Calculated properties

## HN(CH3)2 adsorbed on Al-terminated γ-TiAl(110) precovered with 17.5 Al per nm², 1.37 nm² of surface per periodic cell
r²SCAN+rVV10//rev-vdW-DF2 results
remark: the same calculation in rev-vdW-DF2 missed its lab check on clean surfaces; the slab's lower magnetic state isn't used
adsorption energy E_ads (negative = bound): -1.23 eV
change in adsorbate binding energy from the clean surface (positive = weakened, negative = strengthened): 0.03 eV

## N2 on Ir(111) with 1.9 preadsorbed MeCp ligands per nm², 1.61 nm² of surface per periodic cell
RPBE//rev-vdW-DF2 results
remark: the same calculation in rev-vdW-DF2 missed its lab check on clean surfaces
adsorption energy E_ads (negative = bound): -0.05 eV

## Ru(acac)3 adsorbed on Ru(0001) precovered with 3.1 C2H5 per nm², 1.59 nm² cell, acac: acetylacetonate
rev-vdW-DF2 results
remark: this method missed its lab check on clean surfaces
adsorption energy E_ads (negative = bound): -2.63 eV
change in adsorbate binding energy from the clean surface (positive = weakened, negative = strengthened): 0.52 eV

## CH3CH(CH3)OH(ad) on a Mo(110) slab preloaded with 2.3 acac ligands per nm², 1.75 nm² cell, acac: acetylacetonate
optB88-vdW//rev-vdW-DF2 results
remark: the same calculation in rev-vdW-DF2 missed its lab check on clean surfaces; the layer has a lower arrangement that the search missed
adsorption energy E_ads (negative = bound): -0.66 eV

## Al(CH3)2Cl adsorbed on Al/Ir-terminated IrAl(110) precovered with 9.8 F per nm², 1.02 nm² cell
rev-vdW-DF2 results
remark: this method missed its lab check on clean surfaces; the surface itself rearranges; the layer rearranges into a higher form than its reference, and a lower one may exist; an adsorbed state may be short-lived; it may split as it lands; the layer has a lower arrangement that the search missed; the search may have missed a lower arrangement of the layer; may include a further rebuilding of the surface
adsorption energy E_ads (negative = bound): -2.53 eV
change in adsorbate binding energy from the clean surface (positive = weakened, negative = strengthened): -0.60 eV

## MoCl5/chlorinated m-HfO2(-111) with 2.3 terminal + 6.9 bridging Cl nm⁻², molecular adsorption, coverage 0.76 nm⁻²
r²SCAN+rVV10 results
remark: not checked against measurements
adsorption energy (negative if bound): -0.58 eV

## CH3 adsorbed on Si-terminated CoSi2(111) precovered with 5.4 CH3 per nm², 1.12 nm² of surface per periodic cell
rev-vdW-DF2 results
remark: this method missed its lab check on clean surfaces; the surface itself rearranges; the layer rearranges into a lower form than its reference
adsorption energy E_ads (negative = bound): -2.65 eV
change in adsorbate binding energy from the clean surface (positive = weakened, negative = strengthened): -0.30 eV

## Ni(dmap)2 adsorbed on Ni/Si-terminated NiSi(111) precovered with 1.3 dmap per nm², 1.54 nm² cell, dmap: 1-dimethylamino-2-propoxide
RPBE//rev-vdW-DF2 results
remark: the same calculation in rev-vdW-DF2 missed its lab check on clean surfaces
adsorption energy E_ads (negative = bound): -2.17 eV